DFT results

With DFT (r2SCAN), we obtain for Mn2Ru3Al [Cmmm] an elastic constant (C44) of 155 GPa, an elastic constant (C55) of 158 GPa and an elastic constant (C66) of 77.0 GPa. With r²SCAN shifted to the HSE06 gap, we obtain for Li2TbSbSe4 [P2/m] (remark: 4f levels left out) a calculated onset above band gap of 0.59 eV, an onset of direct absorption at 10 per μm of 2.70 eV, a direct absorption at 589 nm of 0.57 per μm and an efficiency of an ideal solar cell 0.5 μm thick by direct absorption of 13.0 %. With DFT (r2SCAN), we obtain for Cs2SiH6 [P-3m1] an electron mass (in the ab plane) of 0.40 m_e and an electron mass (along c) of 0.46 m_e. With DFT (r2SCAN), we obtain for Sr2Zn4AlSn3 [P-4m2] a reflectance (450 nm) of 58 %, a reflectance (550 nm) of 57 %, a reflectance (633 nm) of 52 % and a reflectance (650 nm) of 52 %. Calculations on Ta3Fe [P4/mmm] with DFT (r2SCAN) yield a field gradient Vzz (Fe) of -4.02 ×10²¹ V/m² and a field gradient's asymmetry (Fe) of 0.00. Calculations on Rb2DyYTe4 [P2/m] with r²SCAN+rVV10 yield a distance to the next valence band of 0.00 eV. Calculations on Pd5AgS [P4/mmm] with DFT (r2SCAN) yield a permittivity at 633 nm (ε1) of -4.7 and a permittivity at 633 nm (ε2) of 17. With DFT (r2SCAN), we obtain for RbMgAlS3 [Cmcm] a mean Bader charge (Rb) of 0.84 e, a mean Bader charge (Mg) of 1.71 e, a mean Bader charge (Al) of 2.34 e and a mean Bader charge (S) of -1.63 e.